Co2Pt intermetallic in No. 12, spin-unpolarized
functional: v2-sregTM
density of states within about 0.4 eV of the Fermi energy: 2.057 states/eV per atom

Mn2Pd4InSn intermetallic in No. 166, FM ordering
functional: BEEF-vdW
density of states within about 0.4 eV of the Fermi energy: 0.488 states/eV per atom
spin polarization near the Fermi level: -21.79 %
maximum local spin moment: 4.033 Bohr magnetons

Cd3Zn8 intermetallic in No. 12, cell parameters taken from Au3Zn8
functional: PBEsol
density of states within about 0.4 eV of the Fermi energy: 0.298 states/eV per atom

Nb3W6Mo2 intermetallic in No. 12
functional: r2SCAN
density of states within about 0.4 eV of the Fermi energy: 0.430 states/eV per atom

NbMo3Se6Te2 in No. 8
functional: r2SCAN+D3(BJ)
density of states within about 0.4 eV of the Fermi energy: 0.305 states/eV per atom

Ti5Co6Ni intermetallic in No. 71, shear strain of +2.25% between the [010] and [100] directions
functional: OFR2
density of states within about 0.4 eV of the Fermi energy: 0.785 states/eV per atom

ordered Ge1.25Si1.75C in No. 6
functional: GFN1-xTB (tight binding)
density of states within about 0.4 eV of the Fermi energy: 0.081 states/eV per atom

NaLiAuF6 in P-31c
functional: PBEsol
remark: doubtful: the average over energy may be far from the value at the Fermi level itself, and can even change the other way
density of states within about 0.4 eV of the Fermi energy: 0.611 states/eV per atom

ordered Cu2Al0.5In0.5S3 in No. 8
functional: rev-vdW-DF2
density of states within about 0.4 eV of the Fermi energy: 0.522 states/eV per atom

titanium tantalum selenide (Ti3TaSe8) in No. 164, cell parameters taken from Hf3TaSe8
functional: MS-B86bl
density of states within about 0.4 eV of the Fermi energy: 0.435 states/eV per atom

Hf6SnBi2 in P-62m, P-62m order with 50% unlike pairs
functional: r2SCAN+SOC
density of states within about 0.4 eV of the Fermi energy: 0.541 states/eV per atom

ordered HgSn0.5Si0.5As2 in No. 42
functional: PBEsol
density of states within about 0.4 eV of the Fermi energy: 0.188 states/eV per atom
energy relative to the I-4 ordering: 37.43 meV per atom

indium germanide (In8Ge3) in No. 12, +3.6% (001) biaxial strain, out-of-plane dimension fixed
functional: BEEF-vdW
remark: doubtful
density of states within about 0.4 eV of the Fermi energy: 0.483 states/eV per atom

PtFe15 intermetallic in No. 221, uniaxial strain ∥ [001]: +0.5%
functional: r2SCAN
density of states within about 0.4 eV of the Fermi energy: 0.608 states/eV per atom
spin polarization near the Fermi level: -43.48 %
maximum local spin moment: 2.704 Bohr magnetons

magnesium copper lead phosphide (Mg3Cu2Pb2P4) in No. 164
functional: WC
density of states within about 0.4 eV of the Fermi energy: 0.168 states/eV per atom

Au12Zn3Cu intermetallic in No. 229
functional: LDA (VWN)
remark: doubtful: the k-mesh, or the interpolation on it, may be too coarse
density of states within about 0.4 eV of the Fermi energy: 0.336 states/eV per atom

CrRh2Ni9 intermetallic in No. 123
functional: LDA
density of states within about 0.4 eV of the Fermi energy: 1.847 states/eV per atom
spin polarization near the Fermi level: 7.46 %
maximum local spin moment: 1.736 Bohr magnetons

Hf2RuAl3 intermetallic in No. 194, [11-20] axis strained by +3.6%, remaining dimensions unchanged
functional: rMS-RPBEl
density of states within about 0.4 eV of the Fermi energy: 0.751 states/eV per atom

cobalt nickel chloride (CoNiCl6) in No. 160
functional: r2SCAN+rVV10
remark: doubtful: the average over energy may be far from the value at the Fermi level itself, and can even change the other way
density of states within about 0.4 eV of the Fermi energy: 0.498 states/eV per atom

ReWCr10 in P-1, +2% biaxial strain in the (001) plane
functional: r2SCAN+rVV10
density of states within about 0.4 eV of the Fermi energy: 0.775 states/eV per atom
strain energy per atom: 15.44 meV per atom
average of the two in-plane principal stresses (tension taken as positive): 9.970 GPa

HfRuGe in Pnma
functional: r2SCAN
density of states within about 0.4 eV of the Fermi energy: 0.346 states/eV per atom

lanthanum cobalt phosphide (LaCo2P) in No. 65, alternating spin-up and spin-down (100) planes
functional: PBEsol
density of states within about 0.4 eV of the Fermi energy: 0.822 states/eV per atom
maximum local spin moment: 0.212 Bohr magnetons
ΔE vs. the FM-initialized calculation: -1.04 meV per Co atom

HfTi3CN2 in No. 1, uniaxial strain ∥ [100]: -0.8%
functional: r2SCAN+rVV10
density of states within about 0.4 eV of the Fermi energy: 0.332 states/eV per atom

MoAl5 intermetallic in No. 150
functional: HSE06
density of states within about 0.4 eV of the Fermi energy: 0.187 states/eV per atom